{"compound": "ZrC", "space_group": "Fm3̄m", "system": "H bound to the C vacancy", "method": "PBEsol on rescaled r²SCAN geometries", "remark": "not checked against measurements", "log10 of the vacancies per host atom needed to trap half of the H (100 °C)": -23.8, "log10 of the vacancies per host atom needed to trap half of the H (400 °C)": -13.1, "log10 of the vacancies per host atom needed to trap half of the H (800 °C)": -8.3}
{"compound": "gas-phase dissociation InMe2(NSi2H6) → InMe(NSi2H6) + CH3", "method": "ωB97M-V//ωB97X-D3(BJ)", "remark": "not checked against measurements", "bond dissociation energy at 0 K [eV]": 2.75}
{"compound": "Si dangling bond back-bonded to three Si atoms near the HfO₂/Si(001) interface", "system": "0.7 Å inside the Si from interface 2, where its bottom (001) surface meets HfO₂", "method": "r²SCAN", "remark": "one site in one model; the same calculation in HSE06 failed its lab check", "effective correlation energy U (charge 0) [eV]": 0.27}
{"compound": "loss of one H atom from adsorbed Ti(NH₂)Cl to the N/Ti-terminated TiN(100) surface, leaving Ti(NH)Cl* and H*", "method": "optB88-vdW//rev-vdW-DF2", "remark": "this method puts whole depositions too far uphill", "reaction energy (each species adsorbed separately) [eV]": 0.59}
{"compound": "bare (110) face of molybdenum", "system": "reaction MoO2Cl2 → MoO2Cl* + Cl* at a full inhibitor layer of butylamine (bound by BuNH2 → C4H10N* + ½ H2; 5.9 per nm²), less one molecule per cell,, A = 1.54 nm² per cell", "method": "rev-vdW-DF2//r²SCAN+rVV10", "remark": "not checked against measurements; the inhibitors move aside, over an unknown barrier", "reaction energy (from the separated reactants to the adsorbed products) [eV]": -3.49}
{"compound": "amorphous-phase Ga₂O₃", "system": "O atom (of those within 4 Å) whose 1s level changes most at an O vacancy (charge +2)", "method": "HSE06 ΔSCF on r²SCAN geometries", "remark": "not checked against measurements; a learned potential made the glass; some sites aren't minima in HSE06; some sites include a lasting rearrangement of the glass", "scatter (1σ) of the core-level O 1s binding-energy shift (over 16 sites) [eV]": 0.26}
{"compound": "methylated a-SiO₂ slab modeling SiOCH, bearing 2.8 Si-CH₃ groups and 1.4 OH groups per nm²", "system": "reaction O-H* + MoO2Cl2 → O-MoO2Cl* + HCl at a full inhibitor layer of (dimethylamino)trimethylsilane (bound by SiMe3(NMe2) + H* → SiC3H9* + C2H7N; 0.7 per nm²), 1.45 nm² slab cell, gas phase at 10 Pa", "method": "transition-state theory on optB88-vdW//r²SCAN+rVV10", "remark": "not checked against measurements; one patch of a glass that a learned potential made; the slab may have a lower form; with estimated vibrations", "Arrhenius activation energy of the reaction from the adsorbed state (400 °C) [eV]": 0.99, "log10 of the rate constant of the reaction from the adsorbed state in s⁻¹ (400 °C)": 5.1, "log10 of the reverse rate constant in s⁻¹ (400 °C)": 8.5, "Arrhenius activation energy of desorption of the gaseous product (400 °C) [eV]": 0.28, "log10 of the rate constant of desorption of the gaseous product in s⁻¹ (400 °C)": 12.8, "log10 of the reaction probability per collision (400 °C)": -7.7}
{"compound": "the third intermediate in the aqueous cleavage of the Ge-O bond of Ge(OH)2F-OSiH3 (a cluster model of SiGe's oxide) by HF with H3O⁺", "system": "3 further explicit waters, etchant at 1 mol/L, its parts already together, associative path; at this point: adduct", "method": "ωB97M-V/SMD//B3LYP-D4", "Ge-O Wiberg bond order (bond to the leaving group)": 0.67, "intrinsic atomic orbital charge on the central Ge [e]": 1.80, "intrinsic atomic orbital charge on the leaving O [e]": -0.99}
{"compound": "one Se adatom on the S-terminated face of free-standing Janus WSSe monolayer (2H phase)", "method": "r²SCAN+rVV10", "remark": "not checked against measurements", "binding energy of the free neutral atom to the sheet (positive if bound) [eV]": 1.37}
{"compound": "Al-substituting Ta at the [001] symmetric tilt Σ5 (310) grain boundary in CsCl-type RuAl", "system": "one solute per 0.84 nm² of boundary area", "method": "RPBE", "remark": "not checked against measurements", "segregation energy from a substitutional site in bulk RuAl (negative if bound) (most stable site) [eV]": 0.28}
{"compound": "Al₃Zr", "space_group": "I4/mmm", "system": "Ni substituting for Al, 4d Wyckoff site of Al, ZrAl3 structure type, Pearson symbol tI16", "method": "RPBE", "remark": "not checked against measurements", "formation energy relative to that of Ni's most stable site (extreme Al-rich limit, where a native defect costs no energy) [eV]": 1.06, "formation energy relative to that of Ni's most stable site (extreme Zr-rich limit, where a native defect costs no energy) [eV]": 0.30, "formation energy relative to that of Ni's most stable site (chemical potentials midway between their two extremes) [eV]": 0.30}
{"compound": "freestanding (110)-oriented tetragonal ZrO₂ (P42/nmc) thin film with a thickness of 6 cation layers", "system": "indices referred to a 3.6 × 3.6 × 5.2 Å cell, 2 O adsorbed as peroxide per 26 Å² surface cell on each side", "method": "r²SCAN+rVV10", "remark": "not checked against measurements", "effective coordination number in cation layer 1 (counted from the surface, mean of both faces)": 7.4, "effective coordination number in cation layer 2 (counted from the surface, mean of both faces)": 6.6, "effective coordination number in cation layer 3 (counted from the surface, mean of both faces)": 6.7}
{"compound": "0°-aligned MoS₂/MoS₂ bilayer (bottom layer AbA, top layer BcB)", "system": "site letters run upward through the stack, cations lowercase and anions uppercase", "method": "rev-vdW-DF2 with spin-orbit coupling", "remark": "not checked against measurements", "splitting of the top two valence bands at K [meV]": 68, "mean electrostatic potential at the upper layer's atoms minus the lower's [mV]": -60.8}
{"compound": "P42/nmc tetragonal HfO₂, Ba on 6.25% of cation sites, compensating O vacancies on 3.12% of O sites", "system": "relaxed lattice parameters and positions (zero stress), one Hf₃₀Ba₂O₆₂ SQS, no configurational averaging", "method": "r²SCAN+rVV10", "remark": "the tetragonal cell is distorted, and is tetragonal only on average", "density [g/cm³]": 10.151, "effective polar phonon frequency [cm-1]": 260}
{"compound": "isolated neutral Br–Pd atom pair", "system": "lowest electronic state identified", "method": "scalar-relativistic r²SCAN", "highest occupied orbital energy (0.7 Å apart) [eV]": -2.88, "highest occupied orbital energy (0.8 Å apart) [eV]": -3.92, "highest occupied orbital energy (0.9 Å apart) [eV]": -5.56, "highest occupied orbital energy (1 Å apart) [eV]": -5.97, "highest occupied orbital energy (1.1 Å apart) [eV]": -5.80, "highest occupied orbital energy (1.2 Å apart) [eV]": -5.69}
{"compound": "unsupported (010) nanosheet comprising 6 cationic layers of orthorhombic Pbcn-HfO₂", "system": "indices in the a, b, c = 4.9, 5.7, 5.2 Å setting, adsorbate-free", "method": "r²SCAN+rVV10", "remark": "not checked against measurements", "mean bond length of O bound to 2 cations (at the surface) [Å]": 2.01, "mean Bader charge of O bound to 2 cations (at the surface) [e]": -1.28, "mean bond length of O bound to 3 cations (at the surface) [Å]": 2.07, "mean Bader charge of O bound to 3 cations (at the surface) [e]": -1.31}